We ran r2SCAN on NaCa₁₁Mg₃₂Rh₁₆ [No. 99] and found that its net moment is 0.00 μB per atom.
When Li₂B₆O₉F₂ [No. 9] is calculated with r2SCAN, the net moment is 0.00 μB per atom.
When Cu3AsTe3Se [R3m] is calculated with r2SCAN, the net moment is 0.00 μB per atom.
When δ-Ga₂O₃ is calculated with r²SCAN+U, the net moment is 0.00 μB per atom.
We ran r2SCAN on TiTa₂C₃ [No. 164] and found that its net moment is 0.00 μB per atom.
When Ba₂CuNb₃O₁₀ [No. 123] is calculated with r2SCAN, the net moment is 0.00 μB per atom.
When AgNbO3 [R-3] is calculated with r²SCAN+rVV10, the net moment is 0.00 μB per atom.
We ran HSEsol on Sc₂TeS₂ [No. 71] and found that its net moment is 0.00 μB per atom.